Computed values

potassium interstitial in amorphous Pd₈₀Si₂₀, geometry-optimized from the largest cavities, site average
functional: r2SCAN meta-GGA
remark: not checked against measurements; a learned potential made the glass
heat of solution relative to bulk K: 1.72 eV
solution energy at the easiest hop's saddle against bulk K: 3.01 eV

ordered Hf₀.₅Zr₀.₅O₂ [No. 7], La_Hf-Ti_Hf associate, defect with net charge -1 in the polar orthorhombic polymorph, (001) planes occupied alternately by hafnium and zirconium
functional: r2SCAN meta-GGA
net atomic charge from Bader analysis for one O atom 1.0 Å from the center of the defect: -1.21 e
net atomic charge from Bader analysis for one O atom 2.3 Å from the center of the defect: -1.30 e
O Bader charge averaged over 2 atoms located 2.5 Å from the center of the defect: -1.30 e
net atomic charge from Bader analysis for one O atom 2.6 Å from the center of the defect: -1.31 e
net atomic charge from Bader analysis for one O atom 2.8 Å from the center of the defect: -1.30 e
O Bader charge averaged over 2 atoms located 3.1 Å from the center of the defect: -1.34 e

MgZnO2 [Pmc21], C on Mg's site, an ordered alloy, in the growth that favours it most, with chemical potentials relative to the elements of 0 eV for C and -3.4 eV for Mg
functional: r²SCAN with HSE06 band edges
remark: the host itself is unstable; the chemical potentials are unsure; not checked against measurements
formation energy in the +2 charge state with the Fermi level at the valence band maximum: -1.97 eV
formation energy in the 0 charge state with the Fermi level at the valence band maximum: 4.62 eV
defect formation energy at mid-gap: 1.89 eV

am-Ga₂O₃, Ga atom (bonded to 4 O; 2.89 Å from the defect) at interstitial H (charge -1; as H on metal; nearest metals Ga at 1.6 Å, Ga at 2.0 Å, Ga at 2.7 Å, Ga at 2.9 Å and Ga at 2.9 Å)
functional: r2SCAN meta-GGA
remark: such values missed their lab check; a learned potential made the glass; usually not the lowest form at this charge
NQCC C_Q for Ga-71: -17.0 MHz
η (EFG): 0.70

Al-substituted polar orthorhombic ZrO₂ with Al on 12.5% of cation sites and 3.12% of the O sites vacant to compensate it, Zr₂₈Al₄O₆₂ SQS (one configuration), (111) film strained biaxially by +2%, collective polarization reversal, anions crossing the cation planes, Pbcm-mediated
functional: HSE06 on r²SCAN+rVV10 geometries
remark: the polar phase is strongly distorted
calculated energy band gap (at the transition state): 5.23 eV

aqueous oxidation of the Si-Si bond of SiH(OH)-SiH2 in the ring SiH(OH)(SiH2)5 (a cluster model of amorphous silicon) by peracetic acid, stepwise oxidative pathway, 1 M etchant, 3 added explicit waters
functional: ωB97M-V/SMD//B3LYP-D4
remark: this method missed its lab check
ΔE‡_elec(gas) contribution to ΔG‡ (25 °C): 45.9 kJ mol⁻¹
continuum solvation term of the activation Gibbs energy ΔG‡ at 25 °C: -31.3 kJ mol⁻¹
ZPE part of the Gibbs barrier (25 °C): 3.9 kJ mol⁻¹
thermal correction to ΔH‡ at 25 °C (ZPE not included): -1.7 kJ mol⁻¹
−TΔS contribution to ΔG‡ at 25 °C: 60.7 kJ mol⁻¹

Ga_Si defect near the interface of Si₃N₄ with the polar faces of GaN, 4.0 Å deep in a-Si₃N₄ on Ga-face GaN (0001), interface 1, 4 N neighbours
functional: r2SCAN meta-GGA
remark: one site in one model; a metastable level in HSE06; the glass itself may hold the carrier; its rebonding leaves an atom further out short of a bond; involves a charge at which the stack's own anions bond to each other; the same calculation in HSE06 missed its lab check
ε(+1/0) − E_VBM, GaN: 1.53 eV

NiSi₂ [No. 225], neutral Vac_Si center, referenced to elemental Si
functional: r²SCAN+rVV10 on rescaled r²SCAN geometries
remark: not checked against measurements
defect formation energy: 0.32 eV

interstitial H near the HfO₂/GaN(0001) interface, interface 1: amorphous HfO₂ on the (0001) Ga-terminated face of GaN, site 1.0 Å into the HfO₂, bonded to 1 O at q = +1, to 2 Hf at q = -1
functional: HISS
remark: one site in one model; a metastable level in HSE06; the H stays a proton, with its electrons on the stack's own atoms; not converged with the cell's size; the same calculation in HSE06 missed its lab check
ε(0/-1) − E_VBM, GaN: 1.63 eV

In on Mo's site in amorphous MoN, mean over sites
functional: PBEsol on r²SCAN geometries
remark: not checked against measurements; a learned potential made the glass; other atoms move most in some hops; some hops end in hardly any well; sites were chosen for an easy hop of the host's atom
vacancy exchange barrier with a neighboring Mo vacancy: 0.56 eV

SiO₂(101) (α-cristobalite, 4.9 single silanols/nm²), reaction O-SnCl3* + NH3 → O-SnCl2(NH2)* + HCl (co-reactant's ligand exchange; following O-H* + SnCl4 → O-SnCl3* + HCl; the grafted Sn is bonded to one O of the surface), simulation box cross-sectional area: 1.63 nm2
functional: RPBE//r²SCAN+rVV10
remark: r2SCAN+rVV10 missed its lab check on barriers; a lower path may exist
energy barrier relative to the adsorbed reactants: 1.34 eV
energy of the transition state with respect to the infinitely separated reactants: 0.37 eV
reverse barrier from the adsorbed products: 0.17 eV
maximum rise in energy from any state to a later one on the full reaction and desorption profile: 1.34 eV

monoclinic HfO₂ [No. 14], Nb_Hf-Vac_O associate, q = 0, S = 1/2, 4-fold coordinated O site with a mean Hf–O distance of 2.20 Å, approximate C1 symmetry
functional: r²SCAN on HSE06 geometries
N↑ − N↓ summed over all Hf atoms: 0.04 electrons
N↑ − N↓ summed over all Nb atoms: 0.76 electrons
N↑ − N↓ summed over all O atoms: 0.20 electrons

OH2 on S's site in free-standing monolayer 2H-MoS2
functional: r²SCAN+rVV10
remark: the same atoms are lower as another defect; a lower bound, as the guest's own compounds aren't counted; not checked against measurements
formation energy in the neutral charge state in the Mo-rich limit, with O and H referenced to gas-phase O₂ and H₂, respectively: -0.98 eV
formation energy in the neutral charge state in the S-rich limit, with O and H referenced to gas-phase O₂ and H₂, respectively: 0.40 eV

amorphous oxide of Ga and Zn in the atomic ratio 1:5, O atom (bonded to 4 Zn; 3.18 Å from the defect) at interstitial H (charge -1; as H on metal; nearest metals Zn at 1.8 Å, Zn at 1.8 Å, Zn at 2.6 Å, Zn at 2.8 Å and Zn at 2.8 Å)
functional: r2SCAN meta-GGA
remark: not checked against measurements; a learned potential made the glass; usually not the lowest form at this charge; without the cell's charged background, about 0.2 eV higher per unit of positive charge; with the core hole its sign may differ
ΔEB(O 1s, initial state) with respect to the pristine-film O average: 0.21 eV
initial-state O 1s core-level shift (CLS) from the same atom's binding energy in the pristine structure: -0.09 eV

alpha-As2Te3 [C2/m], Bi on As's site, on the 4i site with 3 Te neighbours at a mean 2.67 Å
functional: HSE06 hybrid DFT
remark: this method missed its lab check
only stable charge state q: 0.00 e

ZnO [P63mc], O vacancy at the threading mixed (a+c) dislocation, Burgers vector 1/3⟨11-23⟩, line along [0001], glide plane (1-100), lowest core structure found, one defect per 10.4 Å of line
functional: HSE06 on r²SCAN geometries
remark: not checked against measurements
equilibrium charge state q at the dislocation core for EF = E_VBM + Eg/2: 2 e
lowest-formation-energy charge state in the bulk crystal, EF at midgap: 2 e
Fermi level above the bulk VBM at which the defect at the core changes between charge states +2 and 0: 2.18 eV
bulk defect level (+2/0) above Ev: 1.62 eV

vapor-phase oxidative addition (OA) step IrCl(CO)₃ + SiH₂Cl₂ → IrH(SiHCl₂)Cl(CO)₃
functional: r²SCAN-D4//ωB97X-D3(BJ)
remark: the same calculation in ωB97M-V missed its lab check on activation energies
singlet TS enthalpy relative to isolated reactants (T = 298 K): 9.6 kJ mol⁻¹

clean (110) facet of rutile-structured TiO₂, ligand transfer O* + COF2 → O-COF* + F*, which hands F to a top Ti atom (originally bonded to 5 O), periodic surface cell, 1.15 nm² in area
functional: transition-state theory on rev-vdW-DF2//r²SCAN+rVV10
remark: not checked against measurements; sensitive to the slab's thickness
log10 of the rate per empty site in s⁻¹ for gas-phase reactant at 1 Torr crossing the barrier at 150 °C: 0.5
log10 of the rate per empty site in s⁻¹ for gas-phase reactant at 1 Torr crossing the barrier at 250 °C: 0.3
log10 of the rate per empty site in s⁻¹ for gas-phase reactant at 1 Torr crossing the barrier at 350 °C: 0.2
log10 of the rate coefficient in s⁻¹ for crossing the activation barrier from the adsorbed state, 150 °C: 3.0
log10 of the rate coefficient in s⁻¹ for crossing the activation barrier from the adsorbed state, 250 °C: 4.9
log10 of the rate coefficient in s⁻¹ for crossing the activation barrier from the adsorbed state, 350 °C: 6.1

(0001)-oriented α-Al₂O₃ with a hydroxylated surface (15.3 bridging OH sites/nm²), gain peak (mostly the twist of CH2 bonded to two C; the higher in wavenumber of 2 such) in the infrared difference spectrum (after less before, reacting groups only, field normal to the surface, 20 cm-1 line width) of the step Ru(chd)(CO)3 → Ru(chd)(CO)2* + CO (chd = 1,3-cyclohexadiene), computational cell 1.4 nm² in area
functional: r²SCAN+rVV10
remark: such values missed their lab check in r2SCAN+rVV10; the product may have lower forms
harmonic frequency ω: 1272 cm⁻¹

reaction Si3H8* → SiH3SiHSiH3* + H* on Si-terminated C54-TiSi2(111) precovered with 3.9 (Cp) per nm², slab area 1.82 × 10⁻¹⁴ cm² per cell
functional: optB88-vdW//rev-vdW-DF2
remark: the same calculation in rev-vdW-DF2 missed its lab check on clean surfaces' barriers; it may split as it lands; the layer has a lower arrangement that the search missed; the surface itself rearranges; the layer rearranges into a higher form than its reference, and a lower one may exist; the barrier may be too low, as DFT didn't follow the whole path
activation energy from the adsorbed reactant: 2.11 eV

InGaZnO₄ [No. 10], Li_Zn-N_O associate, cation-ordered structure, O site coordinated by 2 Ga + 2 Zn (mean distance 2.03 Å), total magnetic moment 1 μB for q = -1 and 0 μB for q = -2
functional: r2SCAN meta-GGA
remark: the pair isn't bound at some charges; one charge would lose its carrier to a band; such values missed their lab check
Franck–Condon energy EFC in final charge state -1, from the ground-state geometry of initial charge state -2: 1.40 eV
Huang–Rhys S of the final charge state -1 after a vertical transition at the geometry of charge state -2: 65
effective phonon energy ħΩ in charge state -1, along the -1/-2 configuration coordinate: 19 meV
Franck–Condon energy EFC in final charge state -2, from the ground-state geometry of initial charge state -1: 1.02 eV
Huang–Rhys S of the final charge state -2 after a vertical transition at the geometry of charge state -1: 40
effective phonon energy ħΩ in charge state -2, along the -1/-2 configuration coordinate: 21 meV

gas-phase protolysis TaH3Cp2 + CH3CH2OH → TaH2(CH3CH2O)Cp2 + H2
functional: transition-state theory with Eckart tunneling on r²SCAN-D4//ωB97X-D3(BJ)
remark: the same calculation in ωB97M-V missed its lab check on rates
log₁₀[k∞(100 °C)/(cm³ molec⁻¹ s⁻¹)]: -30.2
log₁₀[k∞(200 °C)/(cm³ molec⁻¹ s⁻¹)]: -26.9
log₁₀[k∞(300 °C)/(cm³ molec⁻¹ s⁻¹)]: -24.8
log₁₀[k∞(400 °C)/(cm³ molec⁻¹ s⁻¹)]: -23.2

MoN [No. 62], Fᵢ center, minimum-energy F site, neighbors: 3 Mo and 4 N, with N dislodged from host lattice sites
functional: r2SCAN meta-GGA
net Bader charge of fluorine: -0.73 e
Bader atomic volume of fluorine: 7.8 Å3

the aqueous cleavage of the W-O bond of WO2(OH)-OWO2OH (a cluster model of WO3) by F⁻, 2 further explicit waters, etchant at 1 mol/L, a path on which the metal first binds the new group
functional: LC-ωPBE-D3(BJ)/SMD//B3LYP-D4
remark: this method missed its lab check; the change with temperature is unreliable; the metal has fewer neighbors than in many solids, so may react far more easily than its film; the metal may hold too few waters; ωB97M-V's barriers on metals are below measured ones; forms with a further bridge, which can be much lower, were left out
log10(k_Eyring/s⁻¹) per bond at 80 °C with 1 mol/L etchant: 7.5

amorphous Ga-Zn oxide (Ga:Zn = 5:1), O atom (neighbours Ga at 1.86 Å (which has 4 O), Ga at 1.89 Å (4 O), Ga at 1.93 Å (5 O); 2.45 Å from the defect) at interstitial H (charge -1; as H on metal; nearest metals Ga at 1.7 Å, Ga at 1.8 Å, Ga at 2.8 Å, Ga at 3.0 Å and Ga at 3.6 Å)
functional: LAK ΔSCF on r²SCAN geometries
remark: not checked against measurements; a learned potential made the glass; usually not the lowest form at this charge; includes a lasting rearrangement of the glass; without the cell's charged background, about 0.2 eV higher per unit of positive charge
O 1s binding energy relative to the average for oxygen in the defect-free film: -0.38 eV

clean TiC(100) surface with an adsorbed Mg_5 cluster, lowest-energy flat-lying configuration
functional: r²SCAN+rVV10
min. d(Mg–Mg), intracluster: 2.86 Å
distance to the nearest surface C atom: 2.16 Å
cluster net spin magnetic moment from Hirshfeld analysis: 0.5 μ_B
cluster/support interaction energy with the isolated cluster kept at its adsorbed geometry (positive for attraction): 7.24 eV

4H-SiC, B_C-Fᵢ associate, 4H polytype, charge +1, Cs symmetry, atom: the defect's F, with 1 B and 1 Si as neighbours
functional: r2SCAN meta-GGA
angle at the fluorine atom between its bonds to B and Si: 144 degrees

La₂O₃ in non-crystalline form, reaction La-O + HBr → La-Br + H-O of one molecule with one La-O bond, mean value for 3 representative bonds
functional: PBE0-D3(BJ) on r²SCAN+rVV10 geometries
remark: the same calculation in r2SCAN+rVV10 missed its lab check on reaction energies; a learned potential made the glass; the search is unsure in glasses with a metal; at some sites the attacked bond doesn't fully break; at some sites it includes a lasting rearrangement of the glass
E(product) − E(empty glass) − E(free molecule): -1.47 eV

monoclinic HfO2(001) between Ti3AlC(001) electrodes, added Y atom (bonded to 6 O at 2.16 to 2.46 Å and 1 Al at 3.41 Å; 2.9 Å into the monoclinic HfO2(001) from the electrode's outer plane) at Y on Hf's site (2.9 Å into the monoclinic HfO2(001) from the electrode's outer plane) in a stack
functional: PBEsol ΔSCF on r²SCAN geometries
remark: atoms' shifts narrowly missed their lab check; one small model of the interface; the stack's own moments are left out; a final state screened by an electron from the metal, up to 1 eV under the poorly screened one; the oxide's binding energies are probably too high
shift in Y 3d core-electron binding energy (CEBE) on going from YF₃ gas (vacuum-level zero) to the solid (Fermi-level zero): -8.35 eV

orthorhombic-phase (100) Hf₀.₅Zr₀.₅O₂ on top of a-SiO₂, O atom (bonded to 2 Si at 1.62 to 1.63 Å with an angle of 143°; 5.2 Å from the defect's centre; 4.5 Å into the amorphous SiO2 from the other interface) at an O vacancy (charge 0; 4.6 Å into the amorphous SiO2 from the interface) in a stack
functional: r²SCAN ΔSCF on HSE06 geometries
remark: atoms' shifts narrowly missed their lab check; one small model of the interface; the alloy is an ordered stand-in
O 1s core-level shift (CLS) referenced to the same atom in the defect-free cell: -0.03 eV

Ni2Al3 [P-3m1], Zr on Al's site, the lowest of the inequivalent sites
functional: optB86b-vdW on r²SCAN geometries
remark: not checked against measurements
solution energy of Zr relative to bulk Zr and bulk Al: 1.13 eV

dissociation of adsorbed HI into adsorbed H and I on Ru(0001) with 2.9 preadsorbed CH₂CHCH₂ per nm², slab area 1.02 × 10⁻¹⁴ cm² per cell
functional: RPBE//rev-vdW-DF2
remark: not checked against measurements
reaction energy for separately adsorbed reactants and products: -2.28 eV